a single H adatom on monolayer 1T-HfSe2 was studied in r2SCAN+rVV10 (remark: may depend on the cell and k-mesh), where its nearest Se neighbor distance in the transition-state geometry of the most favorable hop equals 1.88 Å, its elevation above the unadsorbed surface's outermost atom at the activated state of the easiest hop equals 0.07 Å, its QTAIM (Bader) charge at the saddle point of the lowest-barrier hop equals -0.06 e and its adatom spin moment magnitude (Hirshfeld) at the lowest-barrier hopping saddle point equals 0.00 μ_B.